ScIn₂GaO₆ (R3) by r2SCAN → electron effective mass 0.30 m0
NbMo (Pm3̄m) by PET-OMat-S (machine-learned potential) → Voigt–Reuss–Hill shear modulus 55.77 GPa, Young's modulus E in the Hill approximation 153.8 GPa, relative total energy (P2/m phase taken as zero) -42.46 meV atom⁻¹, ν_VRH 0.379, polycrystalline longitudinal elastic wave velocity v_l 5.551 km/s, isotropic aggregate V_S 2.454 km/s
InGaAl2O6 (R3) by SevenNet-l3i5 (machine-learned potential) → E_form -2.31 eV atom⁻¹
YBiCr2O6 (R3) by HSE03 → calculated electronic band gap 2.65 eV
In₂Ga₂AlN₅ (Imm2), +2% biaxial strain in the (001) plane by PBEsol → calculated minimum direct band gap 0.862 eV
Li₃Ti₈O₁₆ (P4̄m2), -1.5% uniaxial strain along [001] by PBEsol → lattice parameter a 5.939 Å, c-axis lattice parameter 8.228 Å, crystal density 3.775 g/cm^3, mean NN distance 1.962 Å, smallest first-neighbour distance of titanium 1.935 Å, longest Ti–X distance (X = first-shell neighbor) 2.004 Å
GaAs, -1.5% biaxial strain in the (001) plane by PBEsol → crystal density 5.387 g/cm^3, mean NN distance 2.438 Å, smallest first-neighbour distance of arsenic 2.438 Å, longest As–X distance (X = first-shell neighbor) 2.438 Å, strain perpendicular to the (001) plane 1.342 %; vs lab value: unstrained GaAs (cubic, F-43m): density 5.32 g/cm³ (298 K)
CaH2O2 (P-3m1) by GW (G0W0 from PBE) → calculated minimum direct band gap 6.818 eV
Li3Bi (P63/mmc) by PBEsol (remark: doubtful) → static dielectric constant κ 13.9
SnSi₄C₅ (I4̄m2), +1.5% biaxial strain in the (100) plane, other dimensions held by PBE → E_strained − E_unstrained 7.724 meV atom⁻¹, average in-plane normal stress (+ tensile, − compressive) 7.042 GPa
AuLi₂AsTe₄ (P4̄2m), -1.6% biaxial strain in the (110) plane by PBE+D4 → mean density of states in a window of roughly ±0.2 eV centred on E_F 0.466 states/eV per atom, E_strained − E_unstrained 1.047 meV atom⁻¹, average in-plane normal stress (+ tensile, − compressive) -0.271 GPa
InBNAs (P3m1) by rev-vdW-DF2 (remark: doubtful: the cell's symmetry or starting geometry may have kept it from a lower structure) → mean density of states in a window of roughly ±0.4 eV centred on E_F 0.253 states/eV per atom
BiF₅ (I4/m) by HSE06@PBE → calculated minimum direct band gap 4.240 eV
CrGa4 (C2/m), -1% biaxial strain in the (001) plane by LDA → mean density of states in a window of roughly ±0.4 eV centred on E_F 0.491 states/eV per atom, largest on-site spin moment 2.854 μB
Pt₃PdSi₄ (Pm), -1% uniaxial strain along [100] by SevenNet-0 (machine-learned potential) → E_strained − E_unstrained 0.414 meV atom⁻¹, applied uniaxial stress (σ > 0 for tension) -0.890 GPa
HfZr₂VN₄ (Pmm2), -2.4% uniaxial strain along [010] by PBE → longest Hf–X distance (X = first-shell neighbor) 2.262 Å, ⟨ε_⊥⟩ 0.446 %